{"formula": "free-standing h-BN monolayer with an Sn adatom", "xc": "hybrid DFT (HSE06)", "remark": "lacks dispersion, which matters here; such sites, shapes and spins missed their lab check", "distance from the Sn atom to its nearest neighbour, B (charge -1) [Å]": 3.88, "Bader charge of the Sn atom (charge -1) [e]": -0.85}